Simulation summary

- HfGeO4 (space group Cmmm), Bi substituting for Ge, 1 in 4: PBE calculated max. energy gap near EF 1.293 eV, calculated energy of the lowest unoccupied state relative to the highest occupied state 0.000 eV
- GaAl2As3 (space group Cm): r²SCAN calculated max. energy gap near EF 1.790 eV, calculated energy of the lowest unoccupied state relative to the highest occupied state 1.790 eV
- In2Ga3As5 (space group R3m), neutral In-on-Ga antisite (site 1 of 3), 30-atom cell: HSE06 calculated max. energy gap near EF 0.402 eV, calculated energy of the lowest unoccupied state relative to the highest occupied state 0.402 eV [expt.: Ga0.6In0.4As (alloy, F-43m): band gap 0.9 eV (polycrystal, direct, n-type, extrapolated to 0 K, optical absorption)]
- RbBF₄ (space group Cmcm), neutral F-site vacancy (site 2 of 2), 36-atom cell: HSE06@PBE calculated max. energy gap near EF 6.206 eV, calculated energy of the lowest unoccupied state relative to the highest occupied state 2.801 eV, net spin magnetisation per cell 1 μB, max. atomic spin moment ms 0.128 μB